Within HISS, amorphous InGaZnO4 with an O vacancy, quenched at a rate of 270 K/ps (168-atom supercell, sample 4, EF at the CBM, referenced to ½O2) (remark: a learned potential made the glass; not checked against measurements; corrected for the glass's own relaxation) is found to have a formation plus migration energy for long-range diffusion, from the lowest-energy site, charge state +2 of 4.43 eV.
Within DD-PBE0 on HSE06 geometries, a substitutional Co impurity at the Si site in 4H-carborundum (4H polytype, charge 0, spin 1/2, on the hexagonal site of Si, about Cs symmetry, nucleus: Si with 4 C at 1.88 to 1.89 Å, 3.12 Å from the atom with the most spin, mean of 3 alike) (remark: may be spin-contaminated; the isotropic part lacks core polarization) is found to have a Si-29 contact hyperfine constant of -21.0 MHz and a ²⁹Si anisotropic hyperfine parameter b (with A∥ = a + 2b) of -1.70 MHz.
Within HSE06 on r2SCAN geometries, an In atom (bonded to 6 O; 2.53 Å from the defect) at an O vacancy holding two H (charge +2; as one H on metal and a hydroxyl; the missing O was bonded to 4 In; nearest metals In at 2.0 Å, In at 2.1 Å, In at 2.7 Å, In at 2.8 Å and In at 3.8 Å) in amorphous In2O3 (a-In2O3) (remark: such values missed their lab check, which had only other elements; a learned potential made the glass) is found to have a C_Q(¹¹⁵In) of 223 MHz.
Within r2SCAN+rVV10, the reaction SiMe2(C2H4CF3)(NMe2) → SiMe2(C2H4CF3)* + NMe2* (SiMe2(C2H4CF3)(NMe2) = (dimethylamino)dimethyl(3,3,3-trifluoropropyl)silane) on bare Ru(0001) (1.01 nm² cell) (remark: not checked against measurements) is found to have a reaction energy before product desorption, relative to the separated reactants, with the surface annealed of -2.33 eV.
Within binary-encounter-Bethe (BEB) theory on Hartree-Fock orbitals with an ωB97M-V threshold, gaseous AlMeCl (name: chloro(methyl)aluminium) (remark: not checked against measurements) is found to have a kiz (Maxwellian, Te = 2 eV) of 5.2e-16 m³/s, a kiz (Maxwellian, Te = 3 eV) of 3.1e-15 m³/s, a kiz (Maxwellian, Te = 5 eV) of 1.7e-14 m³/s and a kiz (Maxwellian, Te = 10 eV) of 7.6e-14 m³/s.
Within LC-ωPBE-D3(BJ)/SMD//B3LYP-D4, F⁻ attack on a GeF3-SiH3 cluster representing SiGe with Ge–Si bond rupture in aqueous medium (3 extra explicit H2O, [etchant] = 1 M, associative pathway) (remark: this method missed its lab check) is found to have a ΔGRC relative to isolated reactants (T = 25 °C) of 46.2 kJ mol⁻¹, a Gibbs energy change from the separated reactants to the first intermediate (adduct) at 25 °C of -7.2 kJ mol⁻¹, a ΔG‡(TS2) with respect to the separated reactants for Ge–O bond formation at 25 °C of 4.1 kJ mol⁻¹, a Gibbs free energy of the second intermediate (adduct) relative to the separated reactants at 25 °C of 3.0 kJ mol⁻¹, a Gibbs free energy of the third transition state (Ge–Si cleavage with 2 H transfers) relative to the separated reactants at 25 °C of 156.2 kJ mol⁻¹ and a G(product complex) − G(separated reactants) at 25 °C of -30.0 kJ mol⁻¹.
An O atom (bonded to 2 In and 2 Zn at 1.98 to 2.17 Å) in amorphous InZnO_x (In/Zn = 1/3) (undefected host, quenched structure no. 4) was studied in HSE06 on r2SCAN geometries (remark: such values missed their lab check; a learned potential made the glass), where its oxygen-17 quadrupolar coupling C_Q equals 1.21 MHz.
the gas-phase dissociative ionization e⁻ + GaMe(nBu) → Ga(nBu) + CH3⁺ + 2 e⁻ was studied in ωB97M-V//ωB97X-D3(BJ) (remark: not checked against measurements), where its thermochemical onset at 0 K equals 11.17 eV.